Task: estimate the DFT (r2SCAN) result for As on Si's site next to interstitial H in α-quartz SiO2 (space group P3221) (charge 0, C1 symmetry, atom: the defect's H, with 1 O as neighbours).
Answer: on-site force constant (stiffest axis, with all other atoms held) 44.7 eV/Å², on-site force constant (middle axis, with all other atoms held) 2.93 eV/Å², on-site force constant (softest axis, with all other atoms held) 1.53 eV/Å² and harmonic zero-point energy with H less that with D 88 meV

Q: What does rev-vdW-DF2 give for scission of chemisorbed Mo(CO) into adsorbed Mo and adsorbed CO on Si-terminated Mo5Si3(110)?
A: The Mo-C distance in the transition state (breaking bond) is 3.97 Å, the magnitude of the transition state's imaginary frequency (rigid slab) is 36 cm-1, the net Bader charge on the adsorbate in the transition state is -0.32 e and the zero-point correction to the forward barrier is 0.01 eV.

Task: estimate the PBEsol on r2SCAN geometries result for La on Al's site (3.6 Å into the amorphous Al2O3 from the electrode's outer plane; nearest its centre are La at 0.0 Å, O at 2.3 Å and O at 2.4 Å) in a stack of amorphous Al2O3 between TiN(001) electrodes with 5.2 more O per nm² (remark: atoms' shifts narrowly missed their lab check; one small model of the interface; the stack has a lower, rebuilt form; includes a wider rearrangement of the stack; atoms move off their sites).
Answer: initial-state O 1s binding-energy shift caused by the defect (one atom 2.3 Å from the defect's centre) -0.10 eV, initial-state O 1s binding-energy shift caused by the defect (one atom 2.4 Å from the defect's centre) 0.08 eV, initial-state O 1s binding-energy shift caused by the defect (one atom 2.5 Å from the defect's centre) -0.09 eV, initial-state O 1s binding-energy shift caused by the defect (one atom 2.6 Å from the defect's centre, the lower in value of 2 sorts there) 0.51 eV, initial-state O 1s binding-energy shift caused by the defect (one atom 2.6 Å from the defect's centre, the higher in value of 2 sorts there) 0.81 eV and initial-state O 1s binding-energy shift caused by the defect (one atom 2.7 Å from the defect's centre, the lower in value of 2 sorts there) 0.28 eV

Q: What does PBE0-D3(BJ)//ωB97X-D3(BJ) give for the homogeneous gas reaction in which SiF4 and AlH(CH3)2 swap ligands to yield SiHF3 and Al(CH3)2F (remark: not checked against measurements)?
A: The transition-state enthalpy at 298 K (relative to the separated reactants, singlet path, step 1 of 2) is -17.0 kJ/mol.

Q: What does RPBE//rev-vdW-DF2 give for CF3/Co(0001) (remark: the same calculation in rev-vdW-DF2 missed its lab check)?
A: The formation energy (against HF(g), CH4(g) and H2(g)) is 3.35 eV.

Q: What does HSE06 ΔSCF on r2SCAN+rVV10 geometries give for an F atom (bonded to Si of the surface) of reacted NF3 (split into F2N (on Ge) and F (on Si)) on hydrogen-passivated Si0.5Ge0.5(100)-2×1 surface (one H on each dimer atom) (surface coverage 0.82 nm⁻²) (remark: not checked against measurements; one random arrangement of the alloy; other products may be lower)?
A: The core-level F 1s binding-energy shift (relative to F bonded to N in gaseous NF3) is -4.67 eV.

Q: What does HSE06 on r2SCAN+rVV10 geometries give for the nonpolar orthorhombic Pbcn polymorph of HfO2 in which V occupies 12.5% of the metal positions and N occupies 6.25% of the anion positions (zero external stress, random alloy modelled by one Hf28V4O60N4 SQS) (remark: not checked against measurements)?
A: The energy relative to the polar Pca21 phase is -25.4 meV per formula unit.

Task: estimate the RPBE on r2SCAN+rVV10 geometries result for one Mo atom on free-standing monolayer 1T-TiS2 with two S vacancies, one in each face and as close as they can be (remark: not checked against measurements; the empty opening is metastable; assumes that the spin changes freely; a lower state that displaces an atom of the sheet isn't counted).
Answer: barrier to pass through the sheet from its deepest site 1.73 eV

Task: estimate the r2SCAN+rVV10 result for a surface Si atom (bonded to 3 Si, and to Cl of the adsorbate; 0.3 Å below the adsorbate-free surface's top heavy atom) beside reacted SiHCl3 (split into Cl2HSi (on Si) and Cl (on Si)) on adsorbate-free Si(100) with buckled Si-Si dimers in a p(2×2) arrangement (surface coverage 0.85 nm⁻²) (remark: other products may be lower).
Answer: shortest bond length Si-Si 2.36 Å, longest bond length Si-Si 2.41 Å and bond length Si-Cl (to the adsorbate) 2.08 Å

Task: estimate the PBE0-D3(BJ) on r2SCAN+rVV10 geometries result for the reaction B-O + HF → B-F + H-O of one molecule with one B-O bond in borophosphosilicate glass (Si28B6P4O75, B:P:Si = 3:2:14) (at a representative 1.35 Å B–O bond, attacked B coordinated by 3 O, leaving O by 1 B and 1 Si, B–O–Si angle 142°) (remark: not checked against measurements; the glass is a bond-switching model).
Answer: energy of the molecule beside the bond before it reacts (relative to the free gas and the empty glass) -0.36 eV

Q: What does DFT (r2SCAN) give for a pair made of a nitrogen dopant on an oxygen site and a fluorine dopant on an oxygen site in ZnO (zinc oxide) (charge 0, Cs symmetry, local vibrational mode: the 2nd highest of 4) (remark: its lab check passed, but had no case like this)?
A: The harmonic wavenumber is 651 cm-1, the harmonic wavenumber (72-site cell, one k-point) is 653 cm-1 and the harmonic wavenumber (¹⁵N in place of ¹⁴N at the defect's N) is 633 cm-1.

Q: What does RPBE on rescaled r2SCAN geometries give for a suspended (100)-oriented film, 0.75 nm in thickness, of RuAl (ruthenium aluminide) (space group Pm-3m, no. 221) (5 atomic planes, Al termination on each side, ordered H adsorption on the top surface at 5.6 atoms nm⁻²) (remark: this method missed its lab check on elements' work functions)?
A: The work function (mean of the top and bottom faces) is 4.17 eV.